DFT results

SnMo6Se8 (R-3), r2SCAN structure
functional: PBEsol + Boltzmann transport with a constant mean free path
remark: not checked against measurements
transverse orbital magnetoresistance Δρ/ρ at Bλ = 100 T nm (averaged over three axes): 2.5 %
transverse orbital magnetoresistance Δρ/ρ at Bλ = 1000 T nm (averaged over three axes): 73 %
longitudinal orbital magnetoresistance Δρ/ρ at Bℓ = 100 T nm, averaged over three axes: 1.2 %
longitudinal orbital magnetoresistance Δρ/ρ at Bℓ = 1000 T nm, averaged over three axes: 20 %

L21 Ni₂VAl, r2SCAN-relaxed structure
functional: PBEsol + Boltzmann transport with a constant mean free path
remark: not checked against measurements; the lattice has imaginary phonons at 295 K in one or more functionals
transverse orbital magnetoresistance Δρ/ρ at Bλ = 100 T nm (averaged over three axes): 0.66 %
transverse orbital magnetoresistance Δρ/ρ at Bλ = 1000 T nm (averaged over three axes): 38 %
longitudinal orbital magnetoresistance Δρ/ρ at Bℓ = 100 T nm, averaged over three axes: 0.26 %
longitudinal orbital magnetoresistance Δρ/ρ at Bℓ = 1000 T nm, averaged over three axes: 5.5 %

YIrGe₂ (No. 71), structure optimized with r2SCAN, axes chosen so that c > b > a
functional: r²SCAN with spin–orbit coupling + Boltzmann transport with a constant mean free path
remark: not checked against measurements
transverse orbital magnetoresistance Δρ/ρ at Bλ = 100 T nm (averaged over three axes): 1.7 %
transverse orbital magnetoresistance Δρ/ρ at Bλ = 1000 T nm (averaged over three axes): 44 %
longitudinal orbital magnetoresistance Δρ/ρ at Bℓ = 100 T nm, averaged over three axes: 0.61 %
longitudinal orbital magnetoresistance Δρ/ρ at Bℓ = 1000 T nm, averaged over three axes: 17 %

half-Heusler MgPtSb (F-43m), r2SCAN structure
functional: PBEsol + Boltzmann transport with a constant mean free path
remark: not checked against measurements
transverse orbital magnetoresistance Δρ/ρ at Bλ = 100 T nm (averaged over three axes): 1.0 %
transverse orbital magnetoresistance Δρ/ρ at Bλ = 1000 T nm (averaged over three axes): 22 %
longitudinal orbital magnetoresistance Δρ/ρ at Bℓ = 100 T nm, averaged over three axes: 1.4 %
longitudinal orbital magnetoresistance Δρ/ρ at Bℓ = 1000 T nm, averaged over three axes: 21 %